First-principles data

crystal  space group  case  functional  remark  result  experiment
NiAsO3  P1  -  HSE06, on the structure from r2SCAN+U  -  electronic permittivity 3.85  -
ScNbNi2Sn2(10-14)  R3m  nonmagnetic calculation  r2SCAN  may be polar  surface energy 1.91 J/m²  -
InIrO4(110)  P2/c  -  r2SCAN+rVV10  -  work function 6.57 eV  -
Ca7Zn24PdO32  P1  -  B3LYP  the magnetic order is undecided  largest atomic moment 1.12 μB; magnetisation 0.03 T  -
Hf3Ge2  P4/mbm  interstitial S  r2SCAN  -  binding energy of one added S atom 2.17 eV; volume that one added S atom takes up 12.5 Å³; change of the cell's net moment with one S atom added 0.00 μB  -
YCuPb  P63mc  -  r2SCAN  -  calculated band gap 0.00 eV  -
Ba2Al2I  P63/mmc  -  r2SCAN  -  formation energy -0.90 eV per atom  -
HgCd3S4  I-42m  -  DD-r2SCANH with spin-orbit coupling  -  calculated band gap 2.00 eV  -
Cu2MgSiSe4(010)  Pmn21  -  r2SCAN+rVV10  -  ionization energy 5.14 eV  -
HfTaC  Pnma  (201) surface  r2SCAN  -  surface energy 2.67 J/m²  -
BiSb3Te6  R3m  -  r2SCAN  -  electronic permittivity by r2SCAN 33.29  -
half-Heusler MgCuSb(110)  -  -  r2SCAN  on (110), N next to Mg, H to Sb  barrier to splitting adsorbed NH3 in r2SCAN 1.28 eV; barrier to splitting gaseous NH3 in r2SCAN 0.28 eV; transition-state energy for splitting NH3 in r2SCAN 0.278 eV  -
LaBiO3  R3c  Be substitutional on Bi (Be_Bi)  the study of a defect (r2SCAN, against HSE06's band edges)  -  defect's formation energy in mid-gap, under the growth that favours it 1.04 eV  -
La5YS8  I-4  -  r2SCAN+rVV10  -  density 5.33 g/cm³; energy above competing phases 51 meV/atom; cohesive energy 6.04 eV/atom; states at Fermi level 0.87 per eV per atom  -
MnAu4  I4/m  (121) surface  r2SCAN  -  adsorption energy of whole H2O in r2SCAN -0.67 eV  -
BiIn8Ga16Al7O48  C2  -  HSEsol  -  calculated band gap with spin-orbit coupling 2.62 eV; density 6.02 g/cm³; energy above competing phases 62 meV/atom  -
Pd6CuTe  Fm-3m  -  r2SCAN  -  bulk modulus 161 GPa  -
Sc2CoSn6  Cmmm  -  r2SCAN+rVV10  -  elongation of the equilibrium shape 1.05; flatness of the equilibrium shape 1.09; share of the equilibrium shape on its main form of face 20 %; mean surface energy of the equilibrium shape 1.09 J/m²; formation energy of a 5 nm particle -0.152 eV per atom; sphericity of the equilibrium shape 0.96  -
SrCu2Al3  P6/mmm  (10-10) surface  r2SCAN  on the SrAl side of (10−10), next to Al, Cu and Sr  barrier to splitting adsorbed N2 in r2SCAN 1.00 eV; energy of N2's fragments side by side in r2SCAN -2.18 eV; transition-state energy for splitting N2 in r2SCAN 0.733 eV  -
MgCuSn  F-43m  -  RPBE  -  adsorption energy of N by RPBE 0.89 eV  -
Ca7Hg(O2)8(01-1)  P1  -  r2SCAN  -  surface energy 0.68 J/m²  -
Ca6Mg2Cd  P42/mnm  -  r2SCAN+rVV10  -  shear modulus 16 GPa; Young's modulus 39 GPa  -
B1 ZrN  -  -  r2SCAN  -  density 7.25 g/cm³; energy above competing phases 16 meV/atom; cohesive energy 7.18 eV/atom; states at Fermi level 0.32 per eV per atom  density 7.32 g/cm³ (theoretical density), cohesive energy 7.51 eV per atom (cubic, atomization energy from thermochemical data at 298 K)
CeRh2Au(311)  Fm-3m  -  r2SCAN  -  surface energy 1.07 J/m²  -